crystal, space group, case, method, remark, "binding energy Eb between the vacancy and the B interstitial (zero-point vibrations omitted, positive if binding is favourable) [eV]", "Eb(B–vacancy) for interstitial B (positive = bound, incl. r²SCAN ZPE) [eV]"
NbSi2, No. 180, "B at a vacancy trap on the Si sublattice, B next to 7 Si and 5 Nb", r2SCAN+rVV10 on rescaled r2SCAN geometries, not checked against measurements, 1.81, 1.88
Al3Nb, No. 139, "B at a vacancy trap on the Al sublattice, the lowest of the inequivalent Al sites, B next to 4 Nb and 8 Al", r2SCAN+rVV10 on rescaled r2SCAN geometries, not checked against measurements, 2.26, 2.35
HfC, Fm-3m, "B trapped at a vacancy of Hf, B next to 4 C, host C displaced off the lattice sites", RPBE on rescaled r2SCAN geometries, "not checked against measurements; the lone vacancy reconstructs, with host C displaced off the lattice sites", 4.60, 4.63
IrO2, No. 136, "B at a vacancy trap on the Ir sublattice, B next to 3 O", RPBE on rescaled r2SCAN geometries, not checked against measurements, 3.99, 3.99